DFT results

| Crystal | Case | Method | Remark | Result |
|---|---|---|---|---|
| Br adsorbed on clean Si(111)-2×2 (adatom and rest-atom structure), 2.6 atoms/nm² | reaction Br(g) → Br(surface), lateral cell area of 1.53 nm² | HSE06//r2SCAN+rVV10 | r2SCAN+rVV10 missed its lab check on metals | mean reaction energy (from zero up to this coverage) -3.45 eV |
| Ge(100)-(2×1):H (one H per dimer atom) with 3.1 O per nm² adsorbed | reaction 1/2 O2(g) → O(surface), lateral cell area of 1.28 nm² | HSE06//r2SCAN+rVV10 | r2SCAN+rVV10 missed its lab check on metals; a rebuilt layer, which a real surface needn't reach | mean reaction energy (from zero up to this coverage) -2.57 eV; mean reaction energy (from 1.6 per nm² up to this coverage) -2.65 eV |
| initially bare 4H-SiC(11-20), after adsorbing 3.7 Cl per nm² | reaction HCl(g) → Cl(surface) + 1/2 H2(g), 1.07 nm² cell | rev-vdW-DF2//r2SCAN+rVV10 | r2SCAN+rVV10 missed its lab check on metals | mean reaction energy (from zero up to this coverage) -1.29 eV |
| Rh(100) surface carrying 13.9 adsorbed hydrogen atoms per nm², with no termination before adsorption | reaction H(g) → H(surface), lateral cell area of 1.15 nm² | rev-vdW-DF2//r2SCAN+rVV10 | r2SCAN+rVV10 missed its lab check; r2SCAN+rVV10's magnetism here may be an artefact | mean reaction energy (from zero up to this coverage) -2.92 eV |
| La2O3(0001) (hexagonal), starting from the bare surface, with 1.7 O per square nanometre exchanged for 2 F apiece | reaction O(surface) + F2(g) → 2 F(surface) + 1/2 O2(g), lateral cell area of 1.20 nm² | r2SCAN+rVV10 | not checked against measurements | mean reaction energy (from zero up to this coverage) -5.81 eV |
| initially bare rutile GeO2(110), after replacing 5.6 O per nm² by S | reaction O(surface) + H2S(g) → S(surface) + H2O(g), 1.07 nm² cell | HSE06//r2SCAN+rVV10 | not checked against measurements; a rebuilt layer, which a real surface needn't reach; sensitive to the slab's thickness | mean reaction energy (from zero up to this coverage) 0.00 eV; mean reaction energy (from 3.7 per nm² up to this coverage) -0.18 eV |
| initially bare diamond(100), with symmetric dimers (2×1), after adsorbing 1.0 HCl per nm² | reaction HCl(g) → HCl(surface, split or whole), lateral cell area of 1.01 nm² | RPBE//r2SCAN+rVV10 | r2SCAN+rVV10 missed its lab check on metals; r2SCAN+rVV10's magnetism here may be an artefact | mean reaction energy (from zero up to this coverage) -2.71 eV |
| clean CoSi2(111) (Si-Co-Si trilayer at the surface) after uptake of 12.8 N/nm² | reaction N(g) → N(surface), lateral cell area of 1.10 nm² | rev-vdW-DF2//r2SCAN+rVV10 | not checked against measurements; a rebuilt layer, which a real surface needn't reach | mean reaction energy (from zero up to this coverage) -6.42 eV |
| initially bare InP(110), after adsorbing 2.7 Cl per nm² | reaction 1/2 Cl2(g) → Cl(surface), 1.47 nm² cell | HSE06//r2SCAN+rVV10 | r2SCAN+rVV10 missed its lab check on metals; a rebuilt layer, which a real surface needn't reach | mean reaction energy (from zero up to this coverage) -1.81 eV; mean reaction energy (from 1.4 per nm² up to this coverage) -2.06 eV |
| Ru(10-10) surface carrying 4.4 adsorbed chlorine atoms per nm², with no termination before adsorption | reaction 1/2 Cl2(g) → Cl(surface), lateral cell area of 0.92 nm² | rev-vdW-DF2//r2SCAN+rVV10 | r2SCAN+rVV10 missed its lab check; its electronic state is in doubt; r2SCAN+rVV10's magnetism here may be an artefact | mean reaction energy (from zero up to this coverage) -2.64 eV; mean reaction energy (from 2.2 per nm² up to this coverage) -2.66 eV |
| NH2/NH3-terminated GaN(0001) (3:1, one ligand on every top Ga) after HF adsorption at 5.7 nm⁻² | reaction HF(g) → HF(surface, split or whole), lateral cell area of 1.05 nm² | HSE06//r2SCAN+rVV10 | not checked against measurements; the polar slab has an unscreened field | mean reaction energy (from zero up to this coverage) -1.29 eV; mean reaction energy (from 3.8 per nm² up to this coverage) -1.19 eV |
| hydroxylated α-Al2O3(1-102), with 4.1 terminal OH and 4.1 bridging OH per nm², after replacing 8.2 OH per nm² by Cl | reaction OH(surface) + 1/2 Cl2(g) → Cl(surface) + 1/2 O2(g) + 1/2 H2(g), lateral cell area of 1.22 nm² | rev-vdW-DF2//r2SCAN+rVV10 | not checked against measurements; a rebuilt layer, which a real surface needn't reach; the starting surface has a lower form | mean reaction energy (from zero up to this coverage) 1.84 eV |
| monoclinic WO3 with 0.9 S-for-O substitutions per nm² on its originally clean (001) facet | reaction O(surface) + H2S(g) → S(surface) + H2O(g), lateral cell area of 1.08 nm² | rev-vdW-DF2//r2SCAN+rVV10 | not checked against measurements | mean reaction energy (from zero up to this coverage) 0.08 eV |
| single-layer MoS2 with 1.4 adsorbed H atoms per nm² | reaction H(g) → H(surface), lateral cell area of 1.40 nm² | HSE06//r2SCAN+rVV10 | not checked against measurements | mean reaction energy (from zero up to this coverage) -0.93 eV |
| initially bare Cu2O(111), after replacing 7.3 O per nm² by 2 Cl each | reaction O(surface) + Cl2(g) → 2 Cl(surface) + 1/2 O2(g), lateral cell area of 1.24 nm² | HSE06//r2SCAN+rVV10 | not checked against measurements; a rebuilt layer, which a real surface needn't reach | mean reaction energy (from zero up to this coverage) -1.36 eV |
| Ag(100) surface carrying 18.1 adsorbed fluorine atoms per nm², with no termination before adsorption | reaction 1/2 F2(g) → F(surface), lateral cell area of 1.33 nm² | rev-vdW-DF2//r2SCAN+rVV10 | r2SCAN+rVV10 missed its lab check; a rebuilt layer, which a real surface needn't reach | mean reaction energy (from zero up to this coverage) -2.29 eV; mean reaction energy (from 12.0 per nm² up to this coverage) -2.19 eV |
| initially bare Si0.5Ge0.5(100), with buckled dimers (p(2×2)), after adsorbing 8.2 H per nm² | reaction 1/2 H2(g) → H(surface), 1.23 nm² cell | HSE06//r2SCAN+rVV10 | r2SCAN+rVV10 missed its lab check on metals; a rebuilt layer, which a real surface needn't reach; one random arrangement of the alloy | mean reaction energy (from zero up to this coverage) -0.68 eV; mean reaction energy (from 6.5 per nm² up to this coverage) -0.02 eV |
| Pd(100) surface carrying 13.2 adsorbed chlorine atoms per nm², with no termination before adsorption | reaction 1/2 Cl2(g) → Cl(surface), lateral cell area of 1.21 nm² | rev-vdW-DF2//r2SCAN+rVV10 | r2SCAN+rVV10 missed its lab check; a rebuilt layer, which a real surface needn't reach; its electronic state is in doubt; r2SCAN+rVV10's magnetism here may be an artefact | mean reaction energy (from zero up to this coverage) -1.25 eV; mean reaction energy (from 9.9 per nm² up to this coverage) -0.81 eV |
| restructured bare (0001)-oriented beta-Si3N4 surface after exchanging 2.0 × 10¹⁴ N atoms/cm² for 3 Br apiece | reaction N(surface) + 3/2 Br2(g) → 3 Br(surface) + 1/2 N2(g), lateral cell area of 1.50 nm² | rev-vdW-DF2//r2SCAN+rVV10 | not checked against measurements; a rebuilt layer, which a real surface needn't reach; its edge-sharing tetrahedra may be unusually reactive | mean reaction energy (from zero up to this coverage) -7.33 eV |
| initially bare Au(100), after adsorbing 17.8 Cl per nm² | reaction Cl(g) → Cl(surface), 1.34 nm² cell | RPBE//r2SCAN+rVV10 | r2SCAN+rVV10 missed its lab check; a lower structure may exist; a rebuilt layer, which a real surface needn't reach | mean reaction energy (from zero up to this coverage) -1.68 eV |
| W(110) surface carrying 3.5 adsorbed nitrogen atoms per nm², with no termination before adsorption | reaction N(g) → N(surface), lateral cell area of 0.85 nm² | r2SCAN+rVV10 | this method missed its lab check | mean reaction energy (from zero up to this coverage) -7.07 eV |
| initially bare Ir(100), after adsorbing 27.2 O per nm² | reaction 1/2 O2(g) → O(surface), 1.18 nm² cell | rev-vdW-DF2//r2SCAN+rVV10 | r2SCAN+rVV10 missed its lab check; a rebuilt layer, which a real surface needn't reach | mean reaction energy (from zero up to this coverage) -1.33 eV; mean reaction energy (from 20.4 per nm² up to this coverage) -1.31 eV |
| initially bare rutile SnO2(110), after adsorbing 2.3 HF per nm² | reaction HF(g) → HF(surface, split or whole), 1.29 nm² cell | rev-vdW-DF2//r2SCAN+rVV10 | not checked against measurements; sensitive to the slab's thickness | mean reaction energy (from zero up to this coverage) -1.93 eV; mean reaction energy (from 1.6 per nm² up to this coverage) -1.88 eV |
| Mo(211) surface carrying 12.4 adsorbed bromine atoms per nm², with no termination before adsorption | reaction HBr(g) → Br(surface) + 1/2 H2(g), lateral cell area of 0.97 nm² | r2SCAN+rVV10 | this method missed its lab check; a rebuilt layer, which a real surface needn't reach; r2SCAN+rVV10's magnetism here may be an artefact | mean reaction energy (from zero up to this coverage) -1.60 eV |